First-principles data

hexagonal Cr3 Nb2 Si1 in P6<sub>3</sub>/mmc by r2SCAN => real part of the relative permittivity at 633 nm 1.6, optical dielectric constant (imaginary part, 633 nm) 35
hexagonal Cu9 Mg2 Sr1 in P6<sub>3</sub>/mmc by r2SCAN => real part of the relative permittivity at 633 nm -14, optical dielectric constant (imaginary part, 633 nm) 10
orthorhombic Au1 Pd2 in Immm by r2SCAN => real part of the relative permittivity at 633 nm -11, optical dielectric constant (imaginary part, 633 nm) 19
rhombohedral Hf2 Ir3 Si1 in R-3m by r2SCAN => real part of the relative permittivity at 633 nm -0.54, optical dielectric constant (imaginary part, 633 nm) 19